First-principles data

* a single Cu adatom on Ru(0001) with Ag in a quarter of its top layer: GGA-PBEsol (remark: the added element's arrangement is assumed) adatom–Ru bond length (shortest) at the most stable site 2.49 angstrom, vertical distance above the outermost atom of the clean surface, at the minimum-energy site 1.53 angstrom, Bader charge in the ground-state adsorption site 0.07 e, abs(μ_spin) on the adatom (Hirshfeld, lowest site) 0.00 Bohr magnetons